formula  case  functional  remark  result
F on O's site in amorphous InGaZnO4 of low density (5.53 g/cm³)  mean over sites, Fermi level at the conduction band minimum, against ½F2 and ½O2  HSE06 (relaxed in HSE06)  a learned potential made the glass; not checked against measurements; some of its traps are shallow in r2SCAN, and may ionise in a larger cell  ΔEf (charge -1) 0.10 eV
CH2C(C)C(C)CH2O adsorbed on Ru(0001)  -  r2SCAN+rVV10//rev-vdW-DF2  the same calculation in rev-vdW-DF2 missed its lab check  formation energy E_f with respect to gaseous CH4, H2O and H2 6.50 eV
amorphous SiO2 with 4.1 OH per nm²  reaction O-H* + Ru(chd)(CO)3 → O-Ru(CO)3(chd·H)* (Ru(chd)(CO)3 = tricarbonyl(1,3-cyclohexadiene)ruthenium) at a full inhibitor layer of bis(dimethylamino)dimethylsilane (bound by SiMe2(NMe2)2 + H* → SiC4H12N* + C2H7N; 2.1 per nm²), less one molecule per cell,, 1.45 nm² cell  r2SCAN+rVV10  an unconfirmed saddle; one patch of a glass that a learned potential made; the reference layer relaxed to a lower form; the slab has a lower form  Bader atomic charge of the O atom taking part in the reaction, at the transition state -1.43 e; Bader atomic charge of the H atom taking part in the reaction, at the transition state 0.48 e; Bader atomic charge of the Ru atom taking part in the reaction, at the transition state 0.94 e; Bader atomic charge of the C atom taking part in the reaction, at the transition state -0.17 e
MgCu2-type Al2Lu  r²SCAN geometry  DFT-PBEsol  -  Sharvin conductance per unit area through the (001) plane 0.525 ×10¹⁵ S/m²; Sharvin conductance per unit area through the (110) plane 0.542 ×10¹⁵ S/m²; Sharvin conductance per unit area through the (111) plane 0.550 ×10¹⁵ S/m²